DFT results

Formula  Method  Remark  Result
Sn(100) in contact with La2SiO5(−101) (X1 oxyorthosilicate type)  r2SCAN+rVV10 with HSE06 band edges  -  Schottky barrier height for electrons 2.86 eV
R-3m Bi(0001) on Amm2 BaTiO3(010)  r2SCAN+rVV10 with HSE06 band edges  this method failed a lab check: a barrier's change between two metals on one substrate  Schottky barrier height for electrons 0.565 eV; Schottky barrier height for holes 2.95 eV
film of NbB2 on GaAs(001)  r2SCAN with HSE06 band edges  this method failed a lab check: a barrier's change between two contacts on one III–V crystal; this method failed a lab check: a barrier's change between two nitrides or other such compounds on Si or Ge  Schottky barrier height for electrons 0.516 eV; Schottky barrier height for holes 0.710 eV
hexagonal Ru(0001)/hexagonal Sc2O2S(0001) Schottky contact  r2SCAN+rVV10 with HSE06 band edges  this method failed a lab check: a barrier's change between two metals on one substrate  Schottky barrier height for electrons 1.19 eV; Schottky barrier height for holes 2.06 eV
cubic TiN(100)/cubic RbAu(110) Schottky contact, coincidence cell 2  r2SCAN+rVV10 with HSE06 band edges  this method failed a lab check: a barrier's change between two metals on one substrate  Schottky barrier height for electrons -0.179 eV; Schottky barrier height for holes 0.359 eV
film of Co2Si on Si(110)  r2SCAN with HSE06 band edges  -  Schottky barrier height for electrons 0.582 eV; Schottky barrier height for holes 0.537 eV
face-centered cubic Pt(111)/tetragonal AgInSe2(101) Schottky contact  r2SCAN+rVV10 with HSE06 band edges  this method failed a lab check: a barrier's change between two metals on one substrate  Schottky barrier height for electrons 0.103 eV; Schottky barrier height for holes 0.780 eV
Pnma Ni2Ge(101) on P21/m In6S7(001)  r2SCAN+rVV10 with HSE06 band edges  this method failed a lab check: a barrier's change between two metals on one substrate  Schottky barrier height for electrons 0.500 eV; Schottky barrier height for holes 0.205 eV